amorphous SiO2 with 2.1 OSiMe3 and 2.1 OH per nm², recoil ejection of H from the surface, PKA: outermost H with 1 H–C bond to the surface, direction: outward normal, cell: 1.45 nm², temperature: 0 K by r2SCAN molecular dynamics (remark: not checked against measurements; a learned potential made the glass; from the kinematics of one elastic head-on hit from behind, so not a sputtering threshold) => minimum He ion energy to give the threshold recoil 7.52 eV, minimum Ne ion energy to give the threshold recoil 26.7 eV, minimum Ar ion energy to give the threshold recoil 50.3 eV, minimum Kr ion energy to give the threshold recoil 103 eV, minimum Xe ion energy to give the threshold recoil 160 eV, minimum electron energy to give the threshold recoil 2.22 keV
amine-functionalized monoclinic HfO2(001) bearing 3.8 bridging NH2 and 3.8 bridging OH groups per square nanometer, adsorbed product of the step N-H* + MoO2Cl2 → N-MoO2Cl* + HCl, at a coverage of 0.95/nm² by r2SCAN on r2SCAN+rVV10 geometries (remark: the surface is metastable, as it has a lower form; the product may have lower forms) => shift of the vacuum level by the adsorbate (relative to the adsorbate-free surface) 1.12 eV
β-Si3N4(0001) functionalized with NH2 at 6.0/nm² and NH at 6.0/nm², band of the antisymmetric N-H stretch of weakly hydrogen-bonded NH2 bonded to Si (4 modes per cell) at the reacting site after the step N-H* + MoF6 → N-MoF5* + HF, cell covering 1.5 square nanometres by DFT (PBEsol) (remark: such values missed their lab check in r2SCAN+rVV10; the product may have lower forms) => harmonic wavenumber (intensity-weighted mean) 3514 cm-1
diffusion of O atoms along the Σ5 (310) symmetric tilt grain boundary ([001] tilt axis) in bcc Mo by r2SCAN meta-GGA (remark: this method missed its lab check) => activation energy including any defect formation (along [001]) 0.87 eV, activation energy including any defect formation (along [1-30]) 0.97 eV
ZnInGaO4 in R3m, Y_Ga, ordered cell, neutral defect density 1e20 cm⁻³ by PBEsol (partly with r2SCAN force constants) + T-matrix and Boltzmann transport (remark: the same calculation in r2SCAN missed its lab check; the real, disordered material conducts heat much less well) => mean phonon-defect scattering rate from the force-constant change alone (0.5 THz) 0.0041 ns⁻¹, mean phonon-defect scattering rate from the force-constant change alone (1 THz) 0.074 ns⁻¹, mean phonon-defect scattering rate from the force-constant change alone (1.5 THz) 0.48 ns⁻¹, mean phonon-defect scattering rate from the force-constant change alone (2 THz) 4.0 ns⁻¹, mean phonon-defect scattering rate from the force-constant change alone (3 THz) 28 ns⁻¹, mean phonon-defect scattering rate from the force-constant change alone (4 THz) 40 ns⁻¹
hydroxylated α-Al2O3(0001) termination with 15.3 μ-OH/nm², C atom (in C6H16HfN2; bonded to 3 H and C; one of 2 alike) of the adsorbed product of the step O-H* + O-Hf(NEtMe)3* → (O)2Hf(NEtMe)2* + HNEtMe (earlier: Hf(NEtMe)4 binds at O-H and loses NEtMe as HNEtMe), at a coverage of 0.73/nm² by HSE06 ΔSCF on r2SCAN+rVV10 geometries (remark: not checked against measurements; the product may have lower forms) => core-level C 1s binding-energy shift (relative to C bonded to 3 H and C in gaseous Hf(NEtMe)4) -1.20 eV
bare bixbyite Sc2O3(111) surface, reaction Sc* + 3 HCOOH(g) → Sc vacancy holding 3 H + Sc(HCOO)3(g) at a top Sc atom (originally bonded to 5 O), simulation cell with a 1.67 nm² cross-section parallel to the surface by rev-vdW-DF2//r2SCAN+rVV10 (remark: r2SCAN+rVV10 missed its lab check on which materials etch; the last uptake includes an O atom's return to its site) => overall reaction energy per atom removed -0.44 eV
antipolar orthorhombic Hf0.5Zr0.5O2 (Pbca) with 3.12 cat.% Y, 3.12 cat.% Ga and charge-compensating oxygen vacancies (1.56% of O sites), stress-free, Hf15Zr15YGaO63 SQS supercell, one configuration by r2SCAN+rVV10 => effective coordination number of Ga 4.9, mean bond length of Ga 1.971 Å, effective coordination number of O 3.4, mean bond length of O 2.134 Å
Ag at the (10-12)[1-210] symmetric tilt grain boundary in hcp Ru, replacing Ru, 5.84 solute atoms per nm² by LAK + Landauer transport (remark: the same calculation in r2SCAN missed its lab check on pure metals' clean boundaries; may not be converged) => specific resistance added to the clean boundary's 0.325 fΩ m², specific resistance 0.875 fΩ m², mean electron reflection probability 60.5 %, Landauer conductance per area 0.6908 ×10¹⁵ S/m²
trigonal Te in P3_121, P_i by r2SCAN+rVV10 with HSE06 band edges (remark: an unsure finite-size correction; a lower state may be missing; spin-orbit coupling matters here, and is left out; a charge may not be stable; this method missed its lab check) => transition level above valence band (+3/+1) 0.10 eV, transition level below conduction band (+3/+1) 0.51 eV, transition level above valence band (+1/0) 0.35 eV, transition level below conduction band (+1/0) 0.26 eV, transition level above valence band (0/-1) 0.40 eV, transition level below conduction band (0/-1) 0.21 eV
SiC in P63mc, 4H polytype, in shear on (11-22) along [-1-123], other stresses relaxed by r2SCAN meta-GGA (remark: on a coarse k-mesh that may miss the band edges) => band gap (at r2SCAN's highest stress) 0.00 eV
pseudomorphic Zn on Al(100), 2 monolayers by r2SCAN+rVV10 => work function 4.40 eV, shortest distance from the first layer to substrate Al 2.74 Å, magnitude of the top layer's Hirshfeld spin moment per atom 0.00 μB